Pd5CdAs [No. 123], zinc replacing palladium (ZnPd) (12-fold site), 10% Zn doping by GGA-PBEsol -> density of states within about 0.4 eV of the Fermi energy 0.263 states/eV per atom
TiTa [No. 65] by GGA-PBE -> density of states within about 0.2 eV of the Fermi energy 1.727 states/eV per atom, mean Fermi velocity ⟨vF⟩ 3.649 10⁵ m/s
Au2O in the cuprite structure by GGA-PBEsol -> theoretical ε(lowest unoccupied) − ε(highest occupied) 0.000 eV
Li2SeO4 [P21/c] by GGA-PBE -> electron effective mass 0.73 m_e
Ag3Cr3Se2STe3 [Cm] by GGA-PBEsol -> max. atomic spin moment ms 2.702 μ_B
HfTaNb2N4 [No. 25], neutral vacant hafnium site (VHf), periodic cell with 32 atoms by vdW-DF-C09 -> density of states within about 0.4 eV of the Fermi energy 0.299 states/eV per atom
CdZnSeTe [R3m], In substituting for Zn, 1 in 7 by r²SCAN -> cell length a 4.363 Å, length of lattice vector c 21.46 Å, average nearest-neighbor distance at the 4-coordinate dopant site 2.841 Å, per-atom volume change ΔV/V0 2.778 %
FeCo2Ni [No. 119] by EAM (force field) -> elastic constant C44 106.6 GPa, Poisson's ratio (Hill) 0.342, aggregate compressional wave velocity VP 5.242 km s⁻¹, transverse elastic wave velocity in the polycrystal 2.567 km s⁻¹, ΘD (elastic) 383.7 K
fcc In, neutral hydrogen in an interstitial position (H_i), periodic cell with 27 atoms by GGA-PBE -> largest host-atom relaxation distance 0.124 Å
Hf2Nb2CN3 [No. 6], -0.75% (001) biaxial strain ({0001} of the parent hexagonal lattice) by GGA-PBEsol -> cell length a 5.434 Å, cell length b 3.126 Å, length of lattice vector c 5.503 Å
SrAl2Ga2 [No. 139] by GGA-PBE -> mass per unit volume 4.300 g/cm^3, average distance from each atom to its closest neighbor 2.775 Å, cell length a 4.404 Å, length of lattice vector c 11.19 Å, average distance between Al and its 4 nearest neighbours 2.668 Å, average distance between Ga and its 4 nearest neighbours 2.647 Å
InAs, (10-10) thin film, thickness ≈ 8 Å, Sb substituted for the outermost As by PW91 -> ionization energy 4.3 eV
(001)-oriented HfWO4 surface [No. 14], slab thickness = 10.2 Å by DFT-LDA -> ionization energy 4.2 eV
In2Ga2TeSe3 [No. 42] by GGA-PBEsol -> enthalpy of formation -0.4 eV atom⁻¹
ordered W0.5Mo0.5Se2 [No. 187], iron replacing molybdenum (FeMo), site fraction 1/4 by RPBE -> net spin magnetization integrated over the cell 2 μ_B, max. atomic spin moment ms 1.996 μ_B
(010)-oriented SnS surface [No. 62], slab thickness = 8.1 Å by HSE06@PBE -> ionization energy 5.5 eV; vs expt.: SnS (Pnma): ionisation energy 4.71 eV (single crystal, 300 K, XPS)
(11-20)-oriented SnPbSTe surface [No. 160], slab thickness = 11.0 Å by r²SCAN -> electron affinity 3.8 eV
ZrSnSe4 [P2/m], sheet, 1 layer by DFT-LDA (remark: doubtful: it includes the strain energy of another functional's geometry) -> enthalpy of formation -0.7 eV atom⁻¹
GaBAl6N8 [No. 6] by PBEsol+D3(BJ) (remark: doubtful: it includes the strain energy of another functional's geometry) -> enthalpy of formation -1.2 eV atom⁻¹
InGaSSe [No. 160], nanosheet, 1L nanosheet by HSE -> theoretical energy gap 2.3 eV
InAl2GaSe6 [Cm], sheet, 2 layers by HSE06@PBE -> theoretical energy gap 1.1 eV
Sn2Ge2S4Te3Se, sheet by PBE+D3(BJ) (remark: doubtful) -> electron work function 5.1 eV
ordered InTe0.5Se0.5 [No. 160], nanosheet, 1L nanosheet by PBEsol+D3(BJ) (remark: doubtful: it includes the strain energy of another functional's geometry) -> enthalpy of formation -0.2 eV atom⁻¹
NaTlGeF6 [F-43m] by PET-MAD-S 1.6 (machine-learned potential) -> K0 35 GPa